{"compound": "CuGa3P2Se2", "space_group": "Fmm2", "system": "temperature: 300", "method": "DFT (r2SCAN)", "lattice thermal conductivity along the most conductive direction at 300 K (BTE, r2SCAN) [W/(m K)]": 15.23, "average lattice thermal conductivity κL at 300 K without isotope scattering (Boltzmann transport equation, r2SCAN) [W/(m K)]": 13.72, "four-phonon (4ph) share of scattering among the phonons responsible for heat transport at 300 K from the Peierls–Boltzmann equation in r2SCAN [%]": 9.0, "phonon MFP at 50% of cumulative κL at 300 K from the Boltzmann transport equation with r2SCAN [nm]": 144.0, "κL along a at 300 K (BTE, r2SCAN) [W/(m K)]": 15.23, "b-axis lattice thermal conductivity at 300 K from the Boltzmann transport equation with r2SCAN [W/(m K)]": 13.30}
{"compound": "ordered Cd₀.₂Zn₀.₈Te", "space_group": "P3m1", "method": "DFT (r2SCAN)", "lattice thermal conductivity along the most conductive direction at 300 K (BTE, r2SCAN) [W/(m K)]": 7.28}
{"compound": "MgBeSi₂P₄", "space_group": "I-4", "method": "DFT (r2SCAN)", "lattice thermal conductivity along the most conductive direction at 300 K (BTE, r2SCAN) [W/(m K)]": 37.16}
{"compound": "Sr₆MgZr(BO₃)₆", "space_group": "R-3", "method": "DFT (r2SCAN)", "lattice thermal conductivity along the most conductive direction at 300 K (BTE, r2SCAN) [W/(m K)]": 2.03}
{"compound": "CdZn₂O₃", "space_group": "Cmc2₁", "system": "temperature: 300, grain: 20", "method": "DFT (r2SCAN)", "lattice thermal conductivity along the most conductive direction at 300 K (BTE, r2SCAN) [W/(m K)]": 13.56, "average lattice thermal conductivity κL at 300 K without isotope scattering (Boltzmann transport equation, r2SCAN) [W/(m K)]": 12.06, "four-phonon (4ph) share of scattering among the phonons responsible for heat transport at 300 K from the Peierls–Boltzmann equation in r2SCAN [%]": 11.0, "phonon MFP at 50% of cumulative κL at 300 K from the Boltzmann transport equation with r2SCAN [nm]": 65.5, "κL along a at 300 K (BTE, r2SCAN) [W/(m K)]": 10.29, "b-axis lattice thermal conductivity at 300 K from the Boltzmann transport equation with r2SCAN [W/(m K)]": 10.83}
{"compound": "CaZrGeO5", "space_group": "P-1", "method": "DFT (r2SCAN)", "lattice thermal conductivity along the most conductive direction at 300 K (BTE, r2SCAN) [W/(m K)]": 3.13}
{"compound": "BaNb2O6", "space_group": "Pbam", "method": "DFT (r2SCAN)", "lattice thermal conductivity along the most conductive direction at 300 K (BTE, r2SCAN) [W/(m K)]": 6.88}
{"compound": "Ba₃TaSb₃O", "space_group": "Pnma", "method": "r2SCAN+rVV10", "lattice thermal conductivity along the most conductive direction at 300 K (BTE, r2SCAN) [W/(m K)]": 2.38}
{"compound": "ordered AlAs₀.₅P₀.₅", "space_group": "P-4m2", "method": "r2SCAN+rVV10", "lattice thermal conductivity along the most conductive direction at 300 K (BTE, r2SCAN) [W/(m K)]": 69.11}
{"compound": "HgCd₂S₃", "space_group": "Cmc2₁", "system": "temperature: 300", "method": "DFT (r2SCAN)", "lattice thermal conductivity along the most conductive direction at 300 K (BTE, r2SCAN) [W/(m K)]": 1.77, "average lattice thermal conductivity κL at 300 K without isotope scattering (Boltzmann transport equation, r2SCAN) [W/(m K)]": 1.62, "four-phonon (4ph) share of scattering among the phonons responsible for heat transport at 300 K from the Peierls–Boltzmann equation in r2SCAN [%]": 30.7, "phonon MFP at 50% of cumulative κL at 300 K from the Boltzmann transport equation with r2SCAN [nm]": 23.1, "κL along a at 300 K (BTE, r2SCAN) [W/(m K)]": 1.48, "b-axis lattice thermal conductivity at 300 K from the Boltzmann transport equation with r2SCAN [W/(m K)]": 1.58}
{"compound": "NaBe₄P₃", "space_group": "R-3m", "system": "temperature: 300", "method": "DFT (r2SCAN)", "lattice thermal conductivity along the most conductive direction at 300 K (BTE, r2SCAN) [W/(m K)]": 8.61, "average lattice thermal conductivity κL at 300 K without isotope scattering (Boltzmann transport equation, r2SCAN) [W/(m K)]": 6.74, "four-phonon (4ph) share of scattering among the phonons responsible for heat transport at 300 K from the Peierls–Boltzmann equation in r2SCAN [%]": 18.7, "phonon MFP at 50% of cumulative κL at 300 K from the Boltzmann transport equation with r2SCAN [nm]": 15.1, "κL along a at 300 K (BTE, r2SCAN) [W/(m K)]": 8.61, "b-axis lattice thermal conductivity at 300 K from the Boltzmann transport equation with r2SCAN [W/(m K)]": 8.61}
{"compound": "calcium pyrovanadate", "space_group": "C2/m", "method": "DFT (r2SCAN)", "lattice thermal conductivity along the most conductive direction at 300 K (BTE, r2SCAN) [W/(m K)]": 4.18}